DFT results

## hexagonal Ta6GaSi (P-6m2, No. 187)
DFT (PBEsol) results
optical reflectance for 589 nm light: 53.63 %
RI at 589 nm: 3.438
RI at 193 nm: 1.862
extinction coefficient at 193 nm: 2.446

## rhombohedral Mg3IrO6 (R-3, No. 148), -1% biaxial strain in the (0001) plane
DFT (PBEsol) results
optical reflectance for 589 nm light: 30.65 %
RI at 589 nm: 1.615
extinction coefficient at 589 nm: 1.574
RI at 193 nm: 1.995
extinction coefficient at 193 nm: 1.322

## In5GaAs3Sb3 (Pmm2), -0.75% biaxial strain in the (100) plane
DFT (PBEsol) results
optical reflectance for 589 nm light: 41.33 %
RI at 589 nm: 3.933
RI at 193 nm: 0.786
extinction coefficient at 193 nm: 2.159

## tetragonal CoPdSi (P4/nmm, No. 129)
AM05 results
optical reflectance for 589 nm light: 48.22 %
RI at 589 nm: 3.965
extinction coefficient at 589 nm: 2.445
RI at 193 nm: 1.730
extinction coefficient at 193 nm: 1.899

## trigonal Pb3Cl2Br4 (P-3m1, No. 164)
HSE06+BSE results
optical reflectance for 589 nm light: 17.68 %
RI at 589 nm: 2.451

## rhombohedral Ag3CuBr8 (R-3m, No. 166), at 4 GPa
OFR2 results
optical reflectance for 589 nm light: 29.83 %
RI at 589 nm: 1.276
extinction coefficient at 589 nm: 1.447
RI at 193 nm: 2.434
extinction coefficient at 193 nm: 0.805

## hexagonal Mg4Pt2GaPb (P-6m2, No. 187)
mBEEF results
optical reflectance for 589 nm light: 56.34 %
RI at 589 nm: 3.111
extinction coefficient at 589 nm: 3.406
RI at 193 nm: 1.294
extinction coefficient at 193 nm: 1.978

## Ta4AlGa (Cmmm)
LAK results
optical reflectance for 589 nm light: 52.20 %
RI at 589 nm: 3.572
extinction coefficient at 589 nm: 2.998
RI at 193 nm: 1.651
extinction coefficient at 193 nm: 2.419

## Pb3Zn3S2Te4 (P4mm)
DFT (r2SCAN) results
optical reflectance for 589 nm light: 44.94 %
RI at 589 nm: 4.545
extinction coefficient at 589 nm: 1.507
RI at 193 nm: 1.152
extinction coefficient at 193 nm: 1.863

## orthorhombic cobalt monoboride (Pnma, No. 62), +1.5% biaxial strain in the (100) plane, other dimensions held
DFT (PBEsol) results
optical reflectance for 589 nm light: 60.66 %
RI at 589 nm: 2.730
extinction coefficient at 589 nm: 3.721
RI at 193 nm: 2.031
extinction coefficient at 193 nm: 2.003

## monoclinic InNbS3 (P2_1/m, No. 11), on the lattice of AuNbS3
rev-vdW-DF2 results
optical reflectance for 589 nm light: 36.33 %
RI at 589 nm: 2.947
extinction coefficient at 589 nm: 1.713
RI at 193 nm: 1.401
extinction coefficient at 193 nm: 2.051

## orthorhombic Pt5Cu (Amm2, No. 38)
DFT (PBEsol) results
optical reflectance for 589 nm light: 69.43 %
RI at 589 nm: 2.214
extinction coefficient at 589 nm: 4.318
RI at 193 nm: 1.544
extinction coefficient at 193 nm: 1.335

## orthorhombic bismuth trifluoride (Cmcm, No. 63)
HSEsol results
remark: doubtful: the result may owe much to the strain of another method's geometry
optical reflectance for 589 nm light: 8.597 %
RI at 589 nm: 1.830
RI at 193 nm: 2.511
extinction coefficient at 193 nm: 0.035
measured: BiF3 (phase not stated): refractive index 1.74 (at 589 nm)

## orthorhombic WV2C (Cmcm, No. 63), on the lattice of NbV2C
DFT (PBEsol) results
optical reflectance for 589 nm light: 54.07 %
RI at 589 nm: 3.533
extinction coefficient at 589 nm: 3.197
RI at 193 nm: 1.753
extinction coefficient at 193 nm: 2.409

## ZrSi2 (Cmcm), +2.25% uniaxial strain along [100], other dimensions held
MVS results
optical reflectance for 589 nm light: 52.25 %
RI at 589 nm: 4.015
extinction coefficient at 589 nm: 2.913
RI at 193 nm: 1.913
extinction coefficient at 193 nm: 2.843
measured: unstrained ZrSi2 (Cmcm): refractive index 3.544

## hexagonal Hf6CoGa2 (P-62m, No. 189), at 16 GPa
DFT (r2SCAN) results
optical reflectance for 589 nm light: 49.14 %
RI at 589 nm: 3.260
RI at 193 nm: 1.806

## In6PSb5 (Pmmm)
DFT (r2SCAN) results
remark: doubtful
optical reflectance for 589 nm light: 69.71 %
RI at 589 nm: 3.047
extinction coefficient at 589 nm: 4.884
extinction coefficient at 193 nm: 2.090

## hexagonal CaAuBi (P6_3mc, No. 186)
MS-PBEl results
optical reflectance for 589 nm light: 53.74 %
RI at 589 nm: 4.536
extinction coefficient at 589 nm: 2.928
RI at 193 nm: 1.203
extinction coefficient at 193 nm: 2.014

## tetragonal Sn3SeTe2 (I4/mmm, No. 139)
DFT (r2SCAN) results
optical reflectance for 589 nm light: 68.93 %
RI at 589 nm: 4.030
extinction coefficient at 589 nm: 5.156
RI at 193 nm: 1.342
extinction coefficient at 193 nm: 1.543

## tetragonal K2BaPtO4 (I-4m2, No. 119), +1% biaxial strain in the (001) plane
DFT (PBEsol) results
optical reflectance for 589 nm light: 13.30 %
RI at 589 nm: 1.363
extinction coefficient at 589 nm: 0.840
RI at 193 nm: 2.388
extinction coefficient at 193 nm: 1.085

## orthorhombic Pb3SnSe3Te (Amm2, No. 38), -3% biaxial strain in the (001) plane
SCAN results
remark: doubtful: this method may have relaxed the cell to another structure than the given one
optical reflectance for 589 nm light: 58.49 %
RI at 589 nm: 5.910
extinction coefficient at 589 nm: 3.034
RI at 193 nm: 0.929
extinction coefficient at 193 nm: 1.548

## PTeSe3 (P21/m), at 6 GPa
DFT (PBEsol) results
optical reflectance for 589 nm light: 48.98 %
RI at 589 nm: 3.265
extinction coefficient at 589 nm: 2.721
RI at 193 nm: 0.937
extinction coefficient at 193 nm: 2.145

## B2 TiRu (Pm-3m, No. 221), +4.5% shear strain between [110] and [001]
DFT (LDA) results
optical reflectance for 589 nm light: 62.26 %
RI at 589 nm: 5.724
extinction coefficient at 589 nm: 3.931
RI at 193 nm: 0.764
extinction coefficient at 193 nm: 2.782

## Mo3PtB4 (Pmmm), +1.5% uniaxial strain along [100]
DFT (r2SCAN) results
optical reflectance for 589 nm light: 60.06 %
RI at 589 nm: 3.171
RI at 193 nm: 2.110

## tetragonal Cr2Al (I4/mcm, No. 140)
DFT (PBEsol) results
optical reflectance for 589 nm light: 59.30 %
RI at 589 nm: 3.923
extinction coefficient at 589 nm: 3.784
RI at 193 nm: 1.982
extinction coefficient at 193 nm: 2.195

## tetragonal Pb3HgTe4 (P4/mmm, No. 123), at 6 GPa
DFT (r2SCAN) results
optical reflectance for 589 nm light: 63.16 %
extinction coefficient at 589 nm: 4.308
RI at 193 nm: 1.267
extinction coefficient at 193 nm: 1.458

## tetragonal Sr2InAg4Ga3 (P-4m2, No. 115)
DFT (PBEsol) results
remark: doubtful
optical reflectance for 589 nm light: 77.54 %
extinction coefficient at 589 nm: 3.984

## hexagonal AuZn5 (P-62m, No. 189)
DFT (r2SCAN) results
optical reflectance for 589 nm light: 69.73 %
RI at 589 nm: 3.549
extinction coefficient at 589 nm: 5.119
extinction coefficient at 193 nm: 1.812

## tetragonal ZrHf2Al4 (I4/mmm, No. 139)
rSCAN results
optical reflectance for 589 nm light: 49.78 %
RI at 589 nm: 3.313
extinction coefficient at 589 nm: 2.790
RI at 193 nm: 1.588
extinction coefficient at 193 nm: 2.606

## orthorhombic Sn2SeS3 (Pmc2_1, No. 26)
DFT (r2SCAN) results
optical reflectance for 589 nm light: 45.58 %
RI at 589 nm: 4.349
extinction coefficient at 589 nm: 1.831
RI at 193 nm: 1.286
extinction coefficient at 193 nm: 1.991

## tetragonal WMn2Ge (P4/mmm, No. 123), +2.25% biaxial strain in the (001) plane, other dimensions held
r2SCAN-L results
optical reflectance for 589 nm light: 61.64 %
RI at 589 nm: 3.571
extinction coefficient at 589 nm: 4.043
RI at 193 nm: 1.463
extinction coefficient at 193 nm: 2.715

## trigonal TiAgAl3 (P3m1, No. 156)
MS-PBEl results
optical reflectance for 589 nm light: 43.05 %
RI at 589 nm: 2.964
extinction coefficient at 589 nm: 2.260
RI at 193 nm: 0.802
extinction coefficient at 193 nm: 2.233